When rhombohedral CaSb2SnO6 in #146 is calculated with GGA-PBEsol, the ε_s is 10.4. We ran r2SCAN+D3(BJ)-ATM on AlAsO4 in F-43m and found that its ε_s is 3.9. When triclinic LaYO4 in #1 ((010) plane strained biaxially by +3%) is calculated with GGA-PBEsol, the ε_s is 17.2. We ran GGA-PBEsol on orthorhombic In2GaAl3P6 in #21 and found that its ε_s is 11.9. When K3NbSeTe3 in R3m is calculated with GGA-PBEsol (remark: doubtful), the ε_s is 9.9. When Cs4BeAs2 in R-3m (on the lattice of Cs4BeP2) is calculated with r²SCAN, the ε_s is 8.1. We ran GGA-PBEsol on LiNaAl2S4 in I-4 (on the lattice of LiAgAl2S4) and found that its ε_s is 6.4. We ran r²SCAN on Rb2MgCl2Br2 in I4/mmm and found that its ε_s is 6.4. We ran GGA-PBEsol on cubic Sr4H3F5 in #215 and found that its ε_s is 7.8. When triclinic BaAu2SiS3Se in #1 is calculated with r²SCAN, the ε_s is 12.2. When monoclinic YNbS4 in #13 is calculated with GGA-PBEsol (remark: doubtful), the ε_s is 26.3. When hexagonal BaHOI in #186 is calculated with r²SCAN, the ε_s is 7.0. When orthorhombic Ca2AsN3 in #36 is calculated with GGA-PBEsol, the ε_s is 11.7. We ran GGA-PBEsol on CsCl-type potassium hydride ((001) plane strained biaxially by +2.4%) and found that its ε_s is 12.7. We ran GGA-PBEsol on tetragonal CsMg4As3 in #123 (remark: doubtful) and found that its ε_s is 14.1. When unstrained AlP (zincblende, F-43m) is measured, the static permittivity is 9.8 (298 K). When zinc-blende aluminum phosphide (+1.5% shear deformation between [110] and [001]) is calculated with GGA-PBEsol, the ε_s is 10.5.